{"compound": "bare Ru(0001)", "system": "reaction MoO2Cl* → MoO2* + Cl* (further dissociation; following MoO2Cl2 → MoO2Cl* + Cl*; the grafted Mo is bonded to three Ru of the surface), 1.01 nm² cell", "method": "rev-vdW-DF2//r²SCAN+rVV10", "remark": "not checked against measurements", "net energy change on reaction, ΔE [eV]": 0.32, "reaction energy to the product at the most stable site found [eV]": 0.18}
{"compound": "splitting of surface-bound BBr into adsorbed boron and bromine atoms on Mo(110)", "method": "optB88-vdW//rev-vdW-DF2", "remark": "not checked against measurements", "reaction energy relative to isolated adsorbed species, without coadsorbate interactions [eV]": -0.88}